Computed values

1. NbSn2 (#70), at the lattice parameters of WSn2: HSE06 calculated electronic band gap 0.00 eV; vs lab value: unstrained NbSn2 (Fddd): band gap 0 eV (a metal, no gap)
2. LaYSbBi (#160), +2% strain along [11-20], no Poisson relaxation: HSE06 calculated electronic band gap 0.00 eV
3. KTlCdSnSe4 (I222), on the lattice of KTlCdSnTe4: PBEsol+D3 calculated electronic band gap 1.70 eV
4. Co2Cu2Al3 (I4mm): PET-OMat-S (machine-learned potential) compression modulus 145 GPa
5. cubic Fe3O4, +1.5% shear deformation between [110] and [001]: SevenNet-0 (machine-learned potential) strain energy per atom 0.385 meV/atom, shear stress σs 0.750 GPa
6. BaSiF6 (#148): HSE06 enthalpy of formation -3.68 eV per atom; vs lab value: BaSiF6 (R-3m): formation enthalpy -2894 kJ/mol (298 K)
7. MgAuBi (#194): SCAN volume 22.3 A^3/atom
8. Ba3Ga2O6 (#139): SevenNet-l3i5+D3(BJ) (machine-learned potential) volume 15.8 A^3/atom
9. Ge2Bi2S5, 2D sheet: GW (G0W0 from r2SCAN) calculated electronic band gap 1.08 eV
10. MoCr3B4 (#6): PBEsol volume 8.7 A^3/atom
11. Co2AgNi5 (P2): PBEsol total magnetic moment per atom 0.78 μB per atom
12. Pb3P4 (P-43m): PET-OMat-S (machine-learned potential) min. optical phonon freq. at Γ (imag. as negative) 71.70 1/cm